Calculated properties

KVSe2 in P63/mmc was studied in r2SCAN meta-GGA, where its ρ equals 4.789 g cm⁻³, its average nearest-neighbor distance equals 2.706 angstrom, its unit-cell parameter a equals 3.525 angstrom, its lattice parameter c equals 15.98 angstrom and its average of the 6 shortest interatomic distances from the V site equals 2.540 angstrom.

tetragonal Co4MoNb5 in P4/mmm was studied in r2SCAN meta-GGA (remark: doubtful: a missing or small moment may come from starting with too little spin, or none), where its ρ equals 9.082 g cm⁻³, its average nearest-neighbor distance equals 2.660 angstrom, its unit-cell parameter a equals 3.197 angstrom, its lattice parameter c equals 14.24 angstrom and its average of the 14 shortest interatomic distances from the Co site equals 2.830 angstrom.

cubic Cu3Nb in Fm-3m was studied in r2SCAN meta-GGA, where its ρ equals 8.962 g cm⁻³, its average nearest-neighbor distance equals 2.574 angstrom, its unit-cell parameter a equals 5.945 angstrom and its average of the 12 shortest interatomic distances from the Cu site equals 2.707 angstrom.

Within r2SCAN meta-GGA, CsInCuSe2 in Cmme is found to have a ρ of 5.021 g cm⁻³, an average nearest-neighbor distance of 2.752 angstrom, a unit-cell parameter a of 5.779 angstrom, a lattice parameter b of 15.06 angstrom, a lattice parameter c of 7.133 angstrom and an average of the 4 shortest interatomic distances from the Cu site of 2.458 angstrom.